formula  symmetry  system  theory  remark  result
orthorhombic KNbO3  -  -  DFT-LDA  -  calculated Eg 1.75 eV
SrMgAu2Sn2  P-3m1  on the lattice of SrMgAu2Ga2  SevenNet-0 (machine-learned potential)  -  frequency of the lowest Γ-point optical mode (negative values denote imaginary frequencies) 46.30 cm-1
tetragonal Bi4 Hg2 Si1 Sn1  I-4  -  SevenNet-0 (machine-learned potential)  -  formation energy per atom 0.20 eV per atom
orthorhombic Al4 As1 Bi3  Pmm2  -  DFT (r2SCAN)  -  volume 29.6 Å^3/atom
Ag5Sn  P2/m  -  hybrid DFT (HSE06)  -  calculated Eg 0.00 eV
orthorhombic Sc6Pd3Li2Ag intermetallic  Immm  -  DFT (PBEsol)  -  bulk modulus B 88 GPa
tetragonal I1 O4 Sc2 Tm1  P4/mmm  -  DFT (PBEsol)  -  net magnetization 0.25 Bohr magnetons per atom
TiTaNb4N6  P-6m2  -  DFT (PBEsol)  -  formation energy per atom -1.40 eV per atom
tetragonal B2 P1 Sb1  P-4m2  -  PBEsol on HSE06 bands + SOC  doubtful  electron mobility (directional average, 300 K) 559.2 cm² V⁻¹ s⁻¹; basal-plane component of the electron mobility tensor at 300 K 742.1 cm² V⁻¹ s⁻¹; μe,∥c (300 K) 193.4 cm² V⁻¹ s⁻¹; directionally averaged hole mobility at 300 K 4372 cm² V⁻¹ s⁻¹; 300 K ab-plane hole mobility μh 4071 cm² V⁻¹ s⁻¹; c-axis μp at 300 K 4974 cm² V⁻¹ s⁻¹
orthorhombic zinc mercury sulfide (ZnHg3S4)  Amm2  -  hybrid DFT (HSE06)  -  calculated lowest direct bandgap 0.991 eV
rhombohedral C2 Ge1 Si7  R3m  under an applied pressure of 2 GPa  DFT (r2SCAN)  -  volume 16.1 Å^3/atom
monoclinic lithium titanium tin oxide (Li4TiSnO6)  C2/m  -  WC  -  volume 10.0 Å^3/atom